DFT results

Q: What does r2SCAN+rVV10 give for CsLiYBr5 (C2/c, #15)?
A: The electron mass (at 3° from c) is 0.69 m_e, the electron mass (at 3° from the normal to the bc plane) is 6.0 m_e and the electron mass (along b) is 16 m_e.

Task: estimate the r2SCAN meta-GGA result for K4Sc3GaO8 (R-3m, #166).
Answer: electron mass (in the ab plane) 0.42 m_e and electron mass (along c) 0.95 m_e

Task: estimate the r2SCAN meta-GGA result for YAl2B28 (P1, #1).
Answer: electron mass (at 20° from b) 0.36 m_e, electron mass (at 7° from a) 0.62 m_e and electron mass (at 10° from the normal to the ab plane) 3.8 m_e

Task: estimate the r2SCAN meta-GGA result for Sr4Ru2O9 (P321).
Answer: electron mass (in the ab plane) 20 m_e and electron mass (along c) 30 m_e